Computed values

In4Ta3NbO16 (space group C2)
functional: GGA-PBEsol
excess enthalpy over a mechanical mixture of C2 InTaO4 and C2 InNbO4: -0.272 meV per atom